ωB97X-D3(BJ) run on the reactant complex of the gas-phase ligand exchange RhCl3 + BBr3 → RhBrCl2 + BBr2Cl, singlet finished: Rh–Cl separation for the bond that undergoes scission in the reaction = 2.21 Å, Mayer bond order of the reaction's scissile Rh–Cl bond = 1.02, B–Br separation for the bond that undergoes scission in the reaction = 1.91 Å, Mayer bond order of the reaction's scissile B–Br bond = 1.22, Rh–Br distance (bond formed in the reaction) = 2.63 Å, bond order (Mayer) of the Rh–Br bond formed on going from reactants to products = 0.37